With r²SCAN+SOC, we obtain for Pb7Bi2 (P-31m) (-1.6% biaxial strain in the (0001) plane) (remark: doubtful: the k-mesh, or the interpolation on it, may be too coarse) a density of states within about 0.2 eV of the Fermi energy of 0.656 states/eV per atom, an energy difference ΔE with respect to the unstrained lattice of 3.127 meV atom⁻¹ and a mean in-plane stress (negative in compression) of -0.853 GPa.
With LDA, we obtain for Ta2ZrSiC4 (P3m1) a density of states within about 0.2 eV of the Fermi energy of 0.605 states/eV per atom.